Computed values

Co₃Ir₄Ni₂ in C2/m | DFT-r2SCAN | resistivity times mean free path along worst axis 13.6 ×10⁻¹⁶ Ω m² | spin polarisation of current 17 %
Sr6NiGa in Amm2 | DFT-r2SCAN | resistivity times mean free path along worst axis 87.2 ×10⁻¹⁶ Ω m²
B₄Cr₂MnMo in Pmm2 | DFT-r2SCAN | resistivity times mean free path along worst axis 32.3 ×10⁻¹⁶ Ω m²
Ni₁₂Sn₃Te in P4/mmm | DFT-r2SCAN | resistivity times mean free path along worst axis 66.1 ×10⁻¹⁶ Ω m²
Ag₃O in P2₁/m | DFT-r2SCAN | resistivity times mean free path along worst axis 85.7 ×10⁻¹⁶ Ω m²
Ga₃In₄Sn in Pc | DFT-r2SCAN | resistivity times mean free path along worst axis 16.4 ×10⁻¹⁶ Ω m²
GaPd₂Sr₂Zn in Ibam | DFT-r2SCAN | resistivity times mean free path along worst axis 62.0 ×10⁻¹⁶ Ω m²
Ga₂TiZr₂ in Immm | DFT-r2SCAN | resistivity times mean free path along worst axis 55.4 ×10⁻¹⁶ Ω m²
Al₅FeRh₆ in Cmmm | DFT-r2SCAN | resistivity times mean free path along worst axis 42.3 ×10⁻¹⁶ Ω m²
SrYZn₂ in P4/mmm | DFT-r2SCAN | resistivity times mean free path along worst axis 47.0 ×10⁻¹⁶ Ω m²
Al₆PtY₂ in P3̄m1 | DFT-r2SCAN | resistivity times mean free path along worst axis 17.3 ×10⁻¹⁶ Ω m²
Ge₂NbSb₂Ti in P4mm | DFT-r2SCAN | resistivity times mean free path along worst axis 84.8 ×10⁻¹⁶ Ω m²
Te3Se in C2/m | r2SCAN+rVV10 | resistivity times mean free path along worst axis 14.6 ×10⁻¹⁶ Ω m²
TiOsP in P-62m | DFT-r2SCAN | resistivity times mean free path along worst axis 29.6 ×10⁻¹⁶ Ω m²
NiZn4 in I4/m | DFT-r2SCAN | resistivity times mean free path along worst axis 12.6 ×10⁻¹⁶ Ω m²
AuSnSr₂ in P4/mmm | DFT-r2SCAN | resistivity times mean free path along worst axis 62.9 ×10⁻¹⁶ Ω m²